DFT results

HSE06 on r2SCAN+rVV10 geometries gives Hf-substituted perovskite SrTiO3 (4 Hf on Ti sites per 8 formula units) (disorder modeled by one quasirandom supercell at zero stress) (remark: not checked against measurements) an energy relative to 0.5 perovskite SrTiO3 + 0.5 perovskite SrHfO3 of 78.9 meV per formula unit.